compound, system, functional, remark, result
cubic scandium(III) oxide, "Zr_Sc–Zr_Sc pair, net charge 0, at the Sc lattice position having 6 O atoms 2.08 to 2.16 Å away", r2SCAN, -, Bader partial charge q on one scandium atom lying 4.8 Å from the defect center 2.07 e; Bader partial charge q on one oxygen atom lying 5.1 Å from the defect center -1.38 e
gaseous Se(SiMe3)2, name: bis(trimethylsilyl)selenium, binary-encounter-Bethe (BEB) theory on G0W0 levels//ωB97X-D3(BJ), this method missed its lab check, maximum of the total ionization cross section σ_ion(E) for electron collisions 31.4 Å²